First-principles data

When tetragonal Zr2MnPt9 (P4/mmm) is calculated with rSCAN, the magnetic moment is 0.4 μB per atom.
When tetragonal Ti2CrCoPt2Al2 (P4mm) is calculated with DFT-PBEsol, the magnetic moment is 0.1 μB per atom.
We ran DFT-r2SCAN on tetragonal WIr2Co (I4/mmm) (parallel (FM) spin order) and found that its magnetic moment is 0.5 μB per atom.
When α-O (relaxed from C2/c) is calculated with OFR2, the magnetic moment is 1.0 μB per atom.
When CoMnNi4 (Pm) is calculated with DFT-r2SCAN, the magnetic moment is 1.4 μB per atom.
We ran DFT-r2SCAN on triclinic CuMnGaS3 (P1) (parallel (FM) spin order) and found that its magnetic moment is 0.8 μB per atom.
When tetragonal MnCu4S5 (I-4) (biaxial ε∥ = +2%, (001) plane) is calculated with DFT-HSE06, the magnetic moment is 0.1 μB per atom.
We ran DFT-r2SCAN on EuNiSi3 (I4mm) and found that its magnetic moment is 1.3 μB per atom.
We ran DFT-HSE06 on Ni2VTaO6 (R3) and found that its magnetic moment is 0.2 μB per atom.
When Mn3PtPdNi7 (Pmmm) (at 1.5 GPa) is calculated with LDA+SOC, the magnetic moment is 1.1 μB per atom.
When monoclinic Hf2FeCo6 (C2/m) (biaxial ε∥ = +1%, (010) plane) is calculated with DFT-PBEsol, the magnetic moment is 0.9 μB per atom.
When tetragonal CoAu7Si2 (I4/mmm) (at the lattice parameters of CoPt7Si2) is calculated with PBEsol+SOC, the magnetic moment is 0.2 μB per atom.
When rhombohedral NpB2Ge (R-3m) is calculated with PBEsol+SOC, the magnetic moment is 0.8 μB per atom.
We ran DFT-r2SCAN on ZrVO4 (P2/c) (spins ferromagnetic) and found that its magnetic moment is 0.2 μB per atom.
We ran vdW-DF-cx on RhCo (C2/m) and found that its magnetic moment is 0.8 μB per atom.
When tetragonal Ni5LiP (P4/mmm) (+3% uniaxial deformation along [110]) is calculated with r²SCAN+rVV10, the magnetic moment is 0.2 μB per atom.
When orthorhombic ScZr5Co6 (Immm) (in the ferromagnetic phase) is calculated with DFT-PBEsol, the magnetic moment is 0.2 μB per atom.
When cubic Ba2CrNbO6 (Fm-3m) (-0.8% uniaxial deformation along [111]) is calculated with DFT-HSE06 (remark: not the ground state), the magnetic moment is 0.3 μB per atom.
We ran DFT-PBEsol on rhombohedral YMn3Al3GaO12 (R-3) (parallel (FM) spin order) and found that its magnetic moment is 0.6 μB per atom.
We ran DFT (LDA) on monoclinic Fe5Al (C2/m) (in the ferromagnetic phase) and found that its magnetic moment is 1.5 μB per atom.
When tetragonal Ba2CuFeO3S (P4/nmm) is calculated with DFT-PBEsol (remark: doubtful: a reported test of magnetic order or of stability may not show what is said of it), the magnetic moment is 0.6 μB per atom.
We ran DFT-HSE06 on trigonal Ba3Ta2CrO9 (P-3m1) (-2% uniaxial deformation along [0001]) and found that its magnetic moment is 0.1 μB per atom.
We ran TASK on rhombohedral SrVF6 (R-3m) (in the ferromagnetic phase) and found that its magnetic moment is 0.1 μB per atom.
We ran DFT-r2SCAN on tetragonal Sr2CuSO6 (I4/m) and found that its magnetic moment is 0.1 μB per atom.